| compound | symmetry | system | theory | remark | E<sub>surf</sub> [J m⁻²] |
|---|---|---|---|---|---|
| BiAlO<sub>3</sub> (001) | Pcca, No. 54 | 4.9 Å thick layer | r2SCAN+D4 | - | 1.2 |
| Ca<sub>4</sub>La<sub>2</sub>As<sub>3</sub>O<sub>2</sub> (101) | I4/mmm, No. 139 | 8.9 Å thick layer | r2SCAN meta-GGA | - | 0.8 |
| Sc<sub>3</sub>Se<sub>2</sub>S (001) | Immm, No. 71 | 11.4 Å thick layer | GGA-PBEsol | - | 0.8 |
| Sc<sub>3</sub>BC<sub>3</sub> (110) | P4/mmm, No. 123 | 11.7 Å thick layer | r2SCAN+rVV10 | - | 1.5 |
| Co<sub>6</sub>Pd (100) | I4/mmm, No. 139 | 6.3 Å thick layer | GGA-PBEsol | - | 2.6 |
| Sc<sub>2</sub>ZrO (10-10) | P6<sub>3</sub>/mmc, No. 194 | 8.2 Å thick layer | SevenNet-l3i5 (machine-learned potential) | - | 0.6 |
| CdZn<sub>2</sub>SeTe<sub>2</sub> (100) | I-4m2, No. 119 | 8.6 Å thick layer | PBEsol+D3 | - | 0.5 |
| C14 TiCr<sub>2</sub> (10-10) | - | 12.5 Å thick layer | r2SCAN meta-GGA | - | 3.1 |
| Rh<sub>5</sub>CuAl<sub>6</sub> (001) | Immm, No. 71 | 12.8 Å thick layer | SevenNet-l3i5 (machine-learned potential) | - | 1.5 |
| SrCuSF | P4/nmm | (100) surface, 17.5 Å film | r2SCAN+D4 | - | 0.8 |
| Ag<sub>2</sub>SiTe<sub>3</sub> (010) | P2<sub>1</sub>/c, No. 14 | 10.9 Å thick layer | WC | doubtful: it includes the strain energy of another functional's geometry | 0.2 |
| BaIrP (001) | Cmce, No. 64 | 15.4 Å thick layer | GGA-PBEsol | - | 1.5 |
| W<sub>3</sub>Si<sub>4</sub> (100) | I4/mmm, No. 139 | 6.3 Å thick layer | r2SCAN meta-GGA | - | 3.1 |
| Nb<sub>2</sub>Se (100) | C2/m, No. 12 | 13.9 Å thick layer | vdW-DF-cx | doubtful: it includes the strain energy of another functional's geometry | 1.2 |
| cesium hexafluoroplatinate(IV) (Cs<sub>2</sub>PtF<sub>6</sub>) | P-3m1, No. 164 | (11-20) surface plane, 9.3 Å thick layer | PET-MAD-S 1.6 (machine-learned potential) | - | 0.4 |
| Rh<sub>4</sub>PtGa<sub>5</sub> (110) | P4/mmm, No. 123 | 8.3 Å thick layer | r2SCAN meta-GGA | - | 1.4 |